Simulation summary

r²SCAN+rVV10 gives the removal of one surface atom as Pt(g) on initially bare Pt(111), after adsorbing 1.2 Br per nm² (0.80 nm² cell) (remark: not checked against measurements; an upper bound; r2SCAN+rVV10's magnetism here may be an artefact) a lowest removal energy found among the sites, with any ligands supplied by the surface of 6.98 eV.
rev-vdW-DF2//r²SCAN+rVV10 gives the removal of one surface atom as RuF4(g) on initially bare Ru(0001), after adsorbing 15.9 F per nm² (0.76 nm² cell) (remark: not checked against measurements; an upper bound) a lowest removal energy found among the sites, with any ligands supplied by the surface of 2.34 eV.
rev-vdW-DF2//r²SCAN+rVV10 predicts that the removal of one surface atom as SiHBr(g) on HBr/Si(100) at a coverage of 5.1 HBr per nm², starting from the clean p(2×2) buckled-dimer surface (in-plane supercell area: 1.18 nm2) (remark: not checked against measurements; a rebuilt layer, which a real surface needn't reach; an upper bound) has a lowest removal energy found among the sites, with any ligands supplied by the surface of 3.68 eV.
rev-vdW-DF2//r²SCAN+rVV10 predicts that the removal of one surface atom as GeCl(g) on bare buckled-dimer Ge(100), p(2×2) cell, following chlorine adsorption to 6.3 × 10¹⁴ cm⁻² (in-plane supercell area: 1.28 nm2) (remark: not checked against measurements; an upper bound) has a lowest removal energy found among the sites, with any ligands supplied by the surface of 3.93 eV.
RPBE//r²SCAN+rVV10 predicts that the removal of one surface atom as H2O(g) on rearranged form of hydroxylated hexagonal La2O3(0001), with OH, after adsorbing 0.8 HCl per nm² (1.20 nm² cell) (remark: not checked against measurements; an upper bound) has a lowest removal energy found among the sites, with any ligands supplied by the surface of 0.95 eV.
RPBE//r²SCAN+rVV10 gives the removal of one surface atom as GeO(g) on slab of Si0.5Ge0.5(100)-(2×1) with each dimer atom's dangling bond saturated by one H and a further 13.1 O atoms adsorbed per nm² (in-plane supercell area: 1.23 nm2) (remark: not checked against measurements; a rebuilt layer, which a real surface needn't reach; an upper bound; one random arrangement of the alloy) a lowest removal energy found among the sites, with any ligands supplied by the surface of 2.90 eV.
r²SCAN+rVV10 gives the removal of one surface atom as Ni(g) on N/Ni(100) with 16.7 N atoms nm⁻² adsorbed on the originally clean surface (in-plane supercell area: 0.96 nm2) (remark: not checked against measurements; a rebuilt layer, which a real surface needn't reach; an upper bound; its electronic state is in doubt) a lowest removal energy found among the sites, with any ligands supplied by the surface of 6.24 eV.
r²SCAN+rVV10 gives the removal of one surface atom as SiF4(g) on (101)-oriented α-cristobalite SiO2 whose surface, originally holding 4.9 F/nm², has lost 3.7 O/nm² and gained 2 F for every O lost (in-plane supercell area: 1.63 nm2) (remark: not checked against measurements; an upper bound) a lowest removal energy found among the sites, with any ligands supplied by the surface of 2.03 eV.